| Compound | Symmetry | System | Theory | E$_f$ [eV/atom] |
|---|---|---|---|---|
| PbSnTe$_2$ | P4/mmm, tetragonal | - | r2SCAN+rVV10 | -0.38 |
| KBiRe$_2$O$_6$ | Pmn2$_1$, orthorhombic | - | r2SCAN+rVV10 | -1.56 |
| Cs$_2$ScInSn$_3$ | Pnma, orthorhombic | - | r²SCAN | -0.23 |
| FePd$_3$Sb$_2$ | P-6m2, hexagonal | - | r²SCAN | -0.17 |
| RbCd$_2$MnO$_4$(OH)$_4$ | P-1, triclinic | - | r²SCAN | -1.28 |
| ordered CuTiTa$_{0.8}$Nb$_{0.2}$O$_5$ | Pnma, orthorhombic | - | r²SCAN | -2.64 |
| SrSn2Se5 | P-1 | - | r²SCAN | -0.88 |
| Cs3NaAu4 | I-43m | - | r²SCAN | -0.26 |
| TiVMoSe$_5$ | Pmn2$_1$, orthorhombic | - | r2SCAN+rVV10 | -0.92 |
| Ti$_3$V$_2$N$_5$ | P6$_3$/mmc, hexagonal | - | r²SCAN | -1.67 |
| Li$_3$CaCuTe$_3$ | R3m, rhombohedral | - | r2SCAN+rVV10 | -1.12 |
| BaOs2O6 | Fm-3m | - | r²SCAN | -1.56 |
| BaZrSnO$_5$ | R-3m, rhombohedral | - | r²SCAN | -2.90 |
| ZrAu$_2$AsP | Pm, monoclinic | - | r2SCAN+rVV10 | -0.57 |
| Fe$_7$Ir$_2$ | P-3m1, trigonal | - | r²SCAN | -0.14 |
| GaTi$_3$O$_6$ | P6$_3$/mcm, hexagonal | - | r2SCAN+U | -2.74 |
| Ca$_3$CSe | P3m1, trigonal | without spin polarization | r²SCAN | -0.98 |
| TiTaCo$_6$ | Fm-3m, cubic | - | r²SCAN | -0.11 |
| Fe$_2$GeO$_5$ | Pmc2$_1$, orthorhombic | - | HSE06 | -1.67 |
| Ag$_3$PtSbTe$_4$ | Pca2$_1$, orthorhombic | - | r2SCAN+rVV10 | -0.16 |
| Nowotny phase Mo$_5$Si$_3$C | - | - | r²SCAN | -0.32 |
| La$_2$Sn$_2$O$_5$ | P2$_1$/m, monoclinic | - | r2SCAN+rVV10 | -2.63 |
| monoclinic cesium yttrium tin sulfide CsYSn₄S₁₀ | Cm | - | r2SCAN+rVV10 | -0.91 |
| Nb2Rh2B3 | Pmm2 | - | r²SCAN | -0.53 |